With r²SCAN+rVV10, we obtain for C16H24B2P2 [P-1] a formation energy of -0.07 eV per atom. With r²SCAN, we obtain for hexagonal ZrRuSn [No. 189] a states at Fermi level with spin-orbit coupling of 0.34 per eV per atom. With r²SCAN, we obtain for rhombohedral Tl6UO6 [No. 148] a distance to the next valence band of 0.05 eV. With r²SCAN, we obtain for tetragonal FePd15Cu4 [No. 123] an electrons per atom (filled shells, Fe 3d) of 6.3, a band centre from the Fermi level (filled shells, Fe 3d) of -4.10 eV, an electrons per atom (filled shells, Pd 4d) of 9.3, a band centre from the Fermi level (filled shells, Pd 4d) of -2.73 eV, an electrons per atom (filled shells, Cu 3d) of 9.8 and a band centre from the Fermi level (filled shells, Cu 3d) of -2.09 eV.